Simulation summary

An O atom (bonded to 1 In, 1 Ga and 1 Zn; 2.31 Å from the defect) at interstitial H (charge +1; as a hydroxyl; nearest metals Zn at 2.4 Å, Ga at 2.5 Å, Ga at 2.6 Å, In at 2.8 Å and In at 3.0 Å) in amorphous InGaZnO4 of low density (4.75 g/cm³) was studied in LAK on r2SCAN geometries (remark: such values missed their lab check; a learned potential made the glass; includes a lasting rearrangement of the glass), where its ¹⁷O NMR quadrupolar coupling parameter C_Q equals 5.31 MHz.